DFT results

[r2SCAN] TiSn3O8 [C222, #21] (remark: doubtful: it includes the strain energy of another functional's geometry): enthalpy of formation = -2.2 eV per atom
[LDA] W3MoSe12 [P4/mmm, #123] (remark: doubtful: it includes the strain energy of another functional's geometry): enthalpy of formation = 0.3 eV per atom
[LDA] AlB5As6 [Amm2, #38]: enthalpy of formation = 0.5 eV per atom
[SCAN] Cs2Pd2PtS4 [Fmmm] (remark: doubtful: it includes the strain energy of another functional's geometry): enthalpy of formation = -0.9 eV per atom